Q: What does RPBE at r2SCAN's lattice give for Cl substituting for C neighboring B substituting for Si in 4H-silicon carbide (4H polytype, charge +2, Cs symmetry, atom: the defect's B, with 3 C as neighbours)?
A: The single-atom (Einstein) wavenumber (stiffest axis, with all other atoms held) is 753 cm-1.

Q: What does RPBE on rescaled r2SCAN geometries give for N trapped at a vacancy in Pt in Fm-3m (N next to 4 Pt, including the vacancy's formation, N taken from N2 gas) (remark: not checked against measurements; run without spin, though r2SCAN would give the crystal moments; a site further from the vacancy may bind it more)?
A: The solution energy (without zero-point energy) is 2.75 eV and the solution energy (with zero-point energy from r2SCAN) is 2.79 eV.

Q: What does ωB97M-V//r2SCAN+rVV10 give for the reaction Ru(tmm)(CO)3 → Ru(tmm)(CO)2* + CO (Ru(tmm)(CO)3 = tricarbonyl(trimethylenemethane)ruthenium) at a full inhibitor layer of acetylacetone (enol) (bound by Hacac + OH* → C5H7O2* + H2O; 3.6 per nm²), less one molecule per cell, on amorphous Al2O3 film surface with an areal OH density of 7.2/nm² (1.11 nm² cell) (remark: not checked against measurements; an unconfirmed saddle; one patch of a glass that a learned potential made; the slab has a lower form)?
A: The transition-state energy (relative to the separated reactants) is 1.38 eV, the activation barrier (from the adsorbed state) is 1.90 eV and the shift of the transition-state energy by the inhibitor (inhibited less uninhibited surface, each at its best site) is 0.67 eV.

Task: estimate the DFT-r2SCAN result for a single Al interstitial in densified amorphous SiO2 (charge +1, mean over cells) (remark: the glass is a bond-switching model).
Answer: Bader charge of Al (at the transition state of migration) 1.67 e, net spin moment (at the transition state of migration) 0 μB, distance from Al to its nearest atom (at the transition state of migration) 1.87 Å and strain energy of the glass (at the transition state of migration) 3.30 eV

Q: What does DFT-r2SCAN give for an extra Ru atom in hydrogenated amorphous silicon carbide (SiC:H) with 42% H (charge +1, Fermi level at mid-gap, mean over cells' lowest sites) (remark: not checked against measurements; the glass is a bond-switching model)?
A: The solution energy (against bulk Ru) is 2.47 eV and the solution energy (against a free Ru atom) is -3.81 eV.

Task: estimate the DFT-r2SCAN result for off-center C on Au's site in AuAl in P21/m (the 2e Au site whose nearest neighbor is Al at 2.61 Å, cell with β = 92°) (remark: not checked against measurements; a host atom left its site as it relaxed; may depend on the cell's size).
Answer: formation energy relative to that of C's most stable site (extreme Au-rich limit, where a native defect costs no energy) 0.00 eV, formation energy relative to that of C's most stable site (extreme Al-rich limit, where a native defect costs no energy) 0.00 eV and formation energy relative to that of C's most stable site (chemical potentials midway between their two extremes) 0.00 eV

Q: What does r2SCAN + Kubo-Greenwood on PBEsol geometries give for random substitution of tantalum by silicon in cubic tantalum nitride (TaN) in Fm-3m (12.0 per 100 lattice sites, or 24% of the Ta sites, atoms at rest, averaged over directions) (remark: not checked against measurements; the perfect host distorts too; part may come from the host's own distortion; many defects may have changed form on relaxing)?
A: The residual resistivity is 233 μΩ cm and the residual resistivity per defect concentration is 19 μΩ cm per % of sites.

Task: estimate the r2SCAN+rVV10//rev-vdW-DF2 result for acac* + H2O* → Hacac* + OH* on Ru(10-15) (Hacac: acetylacetone (enol), acac: acetylacetonate) (remark: not checked against measurements).
Answer: reaction energy (each species adsorbed separately) -0.25 eV

Q: What does HSE06-D3(BJ)//r2SCAN+rVV10 give for the reaction Al* + F* + Hacac(g) → Al(acac)* + HF(g) at a top Al atom (originally bonded to 4 F and 2 O) on non-crystalline AlOF (in a rebuilt form of the surface, 1.39 nm² cell) (remark: not checked against measurements; one site of one small amorphous model)?
A: The reaction energy of the ligand's uptake is -1.10 eV.

Q: What does LAK on r2SCAN geometries give for an O atom (neighbours Ga at 1.83 Å (which has 4 O), Ga at 1.93 Å (5 O), Ga at 1.99 Å (5 O); 2.71 Å from the defect) at an O vacancy (charge +2; the missing O was bonded to 1 In and 2 Ga; nearest metals In at 2.0 Å, Ga at 2.7 Å, Ga at 3.0 Å, Ga at 3.2 Å and Ga at 3.7 Å) in InGaZnO4 (amorphous, low density, 4.75 g/cm³) (remark: such values missed their lab check; a learned potential made the glass; includes a lasting rearrangement of the glass)?
A: The quadrupole coupling C_Q of ¹⁷O is 3.44 MHz and the field-gradient asymmetry η is 0.66.

Task: estimate the r2SCAN with semicore states result for an O atom (bonded to 3 In and 1 Zn at 2.00 to 2.20 Å) in amorphous indium gallium zinc oxide with an atomic ratio of In:Ga:Zn = 3:1:2 (defect-free, quenched sample 2) (remark: such values missed their lab check; a learned potential made the glass).
Answer: quadrupole coupling C_Q of ¹⁷O 0.52 MHz

Task: estimate the scalar-relativistic Hartree-Fock result for the sulfur–hafnium neutral-atom pair in isolation (lowest electronic state found, classical scattering by the repulsive part of the potential, by centre-of-mass energy) (remark: not checked against measurements).
Answer: momentum-transfer cross section (at 100 eV) 4.14 Å², momentum-transfer cross section (at 300 eV) 2.52 Å², momentum-transfer cross section (at 1000 eV) 1.31 Å² and momentum-transfer cross section (at 3000 eV) 0.673 Å²

Task: estimate the a mean-field microkinetic model on r2SCAN+rVV10//rev-vdW-DF2 (worse than guessing on published processes) result for thermal ALD of MoSi2 on Si-terminated tetragonal MoSi2(112) from Mo(N(CH3)2)4, then SiH4, then H2 (doses: 10 Pa for 2 s then 100 Pa for 10 s then 100 Pa for 10 s, with 5 s purges) (remark: this model missed its lab check; growth from the precursor alone may be false; the model has no sink for the precursor's carbon, so any that stays limits growth; no growth of MoSi2, with solid Si3N4 favoured; that may be false, as this functional puts deposition too far uphill).
Answer: net Mo growth per cycle (100 °C) 0.00 atoms/nm² and net Si growth per cycle (100 °C) 0.00 atoms/nm²

Task: estimate the DFT-r2SCAN result for a Si vacancy with added 3 H near the interface of HfO2/SiO2 on Si0.75Ge0.25(001) strained to Si (3.1 Å into the Si0.75Ge0.25 from interface 1, the upper (001) face of Si0.75Ge0.25 against SiO2) (remark: one site in one model; this method missed its lab check).
Answer: Si-H bond length (charge state 0) 1.488 Å, harmonic Si-H stretch wavenumber (charge state 0) 2168 cm-1, anharmonic Si-H stretch wavenumber (charge state 0) 2085 cm-1, harmonic Si-D stretch wavenumber (charge state 0) 1560 cm-1 and anharmonic Si-D stretch wavenumber (charge state 0) 1517 cm-1

Task: estimate the ωB97M-V/SMD//B3LYP-D4 result for the hydrolysis of the Ge–F bond of Ge(OH)3-F in water (3 further explicit waters, in pure water, associative path) (remark: this method missed its lab check; the change with temperature is unreliable).
Answer: Gibbs energy barrier at 80 °C (largest rise from the reactants or any minimum reached first) 49.9 kJ/mol, log10 of the Eyring rate per bond in s⁻¹ (80 °C, in pure water) 5.5, Gibbs energy barrier at 160 °C (largest rise from the reactants or any minimum reached first) 64.0 kJ/mol and log10 of the Eyring rate per bond in s⁻¹ (160 °C, in pure water) 5.2

Task: estimate the r2SCAN+rVV10 result for the reaction Ta(NMe2)5 → Ta(NMe2)4* + NMe2* (Ta(NMe2)5 = pentakis(dimethylamido)tantalum) at a full inhibitor layer of acetic acid (bound by AcOH → C2H3O2* + ½ H2; 6.7 per nm²), less one molecule per cell, on Cu(111) (clean surface) (1.48 nm² cell) (remark: not checked against measurements; a surface atom is drawn up, over an unknown barrier; the inhibitors move aside, over an unknown barrier).
Answer: reaction energy (from the separated reactants to the adsorbed products) 2.37 eV